a HfScN2(11-20) slab (R-3m) (7.9 Å slab) was studied in r²SCAN, where its work function φ equals 2.55 eV.
The (100) surface of BaMg2AuZn (I4mm) (9.0 Å film) was studied in HSE, where its N(E) within ~0.2 eV of EF equals 0.516 states/eV per atom.
Within LDA, the (11-20) surface of Hf2ZrNbN3 (R3m) (4.8 Å film) (remark: doubtful: it includes the strain energy of another functional's geometry) is found to have a specific surface energy of 2.69 J/m^2.
Ag4CoFeSc6 (Amm2) was studied in GGA-PBEsol, where its average volume per atom equals 17.7 Å3/atom.
The (11-20) surface of In3Al2Sb5 (R3m) (9.0 Å film) was studied in r²SCAN, where its E_vac − E_VBM equals 4.94 eV.
V substituting for Si in thortveitite (Sc2Si2O7) (C2/m) (1 in 8) was studied in GGA-PBEsol, where its ΔE_sub equals 2.05 eV.
Within GGA-PBEsol, a free-standing 2D crystal of Bi2S2Se is found to have an E_vac − E_VBM of 6.38 eV.
SnInBa2As (P21/m) was studied in r²SCAN, where its average volume per atom equals 38.3 Å3/atom.
Within GGA-PBEsol, Ti2YS4I (P4/mmm) is found to have an average volume per atom of 24.5 Å3/atom.
CrBaS3 (P63/mmc) was studied in MS0, where its N(E) within ~0.4 eV of EF equals 0.472 states/eV per atom, its spin polarization P close to the Fermi level equals 47.68 % and its max. atomic spin moment ms equals 2.291 μB.
A neutral O vacancy (site 2 of 4) in Ba2SrTi3O9 (Cmm2) (30-atom cell, from the pure elements) was studied in MACE-MPA-0 (machine-learned potential), where its E_form equals 4.95 eV.
Within HISS, an AgPd5(110) slab (P4/mmm) (11.7 Å slab) is found to have a calculated band-gap energy of 0.00 eV.